DFT results

NiMn in P4/mmm, on the lattice of PtMn; r2SCAN; net spin moment: 0.00 μB/atom
MgZn4CoO6 in P3m1; r2SCAN (remark: not the ground state); net spin moment: 0.25 μB/atom